Crystal  Symmetry  System  Functional  Remark  Result
ZnInGaTe3S  P1  -  r²SCAN and r²SCAN+rVV10  signs depend on the cell's orientation  Pockels coefficient (r42) 0.31 pm/V; Pockels coefficient (r33) -0.30 pm/V; Pockels coefficient (r23) -0.22 pm/V; Pockels coefficient (r12) -0.19 pm/V; Pockels coefficient (r61) -0.19 pm/V; Pockels coefficient (r13) -0.12 pm/V
ZnBeTe2  Pmn21  p-type carriers  HSE06+SOC  -  Seebeck coefficient at 900 K (doping 1e+18 per cm³) 568 μV/K; Seebeck coefficient at 900 K (doping 1e+19 per cm³) 373 μV/K; Seebeck coefficient at 900 K (doping 1e+20 per cm³) 199 μV/K; Seebeck coefficient at 900 K (doping 1e+21 per cm³) 74 μV/K